Calculated properties

We ran r2SCAN+rVV10 on B33 HfNi in Cmcm and found that its atomic volume is 15.8 Å^3/atom.
When tetragonal CdSiN$_2$ in I$\bar{4}$2d (at 5 gigapascals) is calculated with HISS+SOC, the calculated bandgap is 3.93 eV.
When orthorhombic Ag$_3$PSe$_4$ in Pmn2$_1$ is calculated with r2SCAN, the calculated bandgap is 0.84 eV.
We ran PBEsol on orthorhombic K$_3$VS$_2$Se$_2$ in Cmm2 and found that its atomic volume is 57.1 Å^3/atom.
When orthorhombic InAlPAs in Pmm2 (under biaxial strain of +2% in the (001) plane) is calculated with M06-SX, the calculated E$_g$ (direct) is 1.905 eV.
When Li6AgAuO2 in P-6m2 is calculated with mTASK, the electron effective mass m* is 1.41 mₑ.
When monoclinic ZnCdSn$_3$O$_8$ in Cm is calculated with WC, the electron effective mass m* is 0.20 mₑ.
We ran r2SCAN on monoclinic In$_2$Ga$_2$AsP$_2$Sb in P2 (at 1.5 gigapascals) and found that its first-shell As bond distance (max.) is 2.605 angstrom and its volume change is -2.198 %.
When KGaPo2 in I4/mcm is calculated with PBEsol (remark: without LO-TO splitting), the highest Γ-point phonon frequency is 195 cm^-1.
We ran MS-B86bl on cubic LiTiRhPb in F$\bar{4}$3m (uniaxial ε_[001] = +1%, ε$_⊥$ = 0) and found that its energy difference ΔE with respect to the unstrained lattice is 0.663 meV/atom and its uniaxial normal stress (compression negative) is 1.482 GPa.
We ran GW (G0W0@r2SCAN) on tetragonal InGa$_6$P$_7$ in I$\bar{4}$m2 and found that its calculated E$_g$ (direct) is 1.988 eV.
We ran r2SCAN+rVV10 on MnC2 in #191 (on the lattice of MnB2) and found that its magnetization M is 0.00 Bohr magnetons per atom.
When orthorhombic La$_2$GaSi$_3$ in Pmm2 is calculated with PET-OMAD-S (machine-learned potential), the atomic volume is 21.3 Å^3/atom.
When monoclinic ZrSe$_3$ (zirconium triselenide) in P2$_1$/m (uniaxial ε_[010] = +2%, ε$_⊥$ = 0) is calculated with r2SCAN+D3(BJ) (remark: without LO-TO splitting), the highest Γ-point phonon frequency is 303 cm^-1. In the lab, unstrained ZrSe3 (ZrSe3 type, P21/m) shows a highest zone-centre phonon of 302 cm⁻¹ (Ag mode, Se-Se pair stretch, Raman).
When cubic Ca$_3$MgO in Pm$\bar{3}$m is calculated with PBEsol, the E$_f$ is -1.18 eV per atom.
When Li2BaTe2 in I4/mmm is calculated with r2SCAN (remark: doubtful), the electron effective mass m* is 0.43 mₑ.
We ran PBEsol on orthorhombic ScAgZrS$_4$ in Imma and found that its polycrystalline shear wave velocity is 2.440 km/s and its elastic-constant Debye temperature T$_D$ is 295.1 K.
When tetragonal RuAgO$_4$ in I$\bar{4}$ is calculated with r2SCAN (remark: doubtful: it relaxed to a cell whose proportions differ from the given one's by over 8%; without LO-TO splitting), the highest Γ-point phonon frequency is 820 cm^-1.
We ran r2SCAN on trigonal In$_6$P$_3$AsSb$_2$ in P3m1 (-1.5% uniaxial deformation along [1$\bar{1}$00]) and found that its lowest optical phonon frequency at Γ (imaginary shown as negative) is 25.86 cm^-1.
We ran HSE06+D3(BJ) on monoclinic Sn$_4$S$_7$Se in Cm and found that its atomic volume is 22.2 Å^3/atom.
We ran HSE06 on GeBi2Te4 in R-3m (+1.5% uniaxial strain along [1-100]) and found that its calculated bandgap is 0.97 eV. In the lab, unstrained GeBi2Te4 (R-3m) shows a band gap of 0.18 eV.
When rhombohedral In$_2$Te$_3$ (indium(III) telluride) in R$\bar{3}$c (constrained to the Sc$_2$Te$_3$ lattice) is calculated with HSE06, the DOS within ~0.2 eV of E$_F$ is 0.065 states/eV per atom.
When rhombohedral Sc$_3$Y$_2$Al$_2$N$_7$ in R$\bar{3}$m is calculated with r2SCAN, the electron effective mass m* is 0.30 mₑ.
When orthorhombic BeZnSe$_2$ in Pmc2$_1$ is calculated with HSE06, the atomic volume is 19.9 Å^3/atom.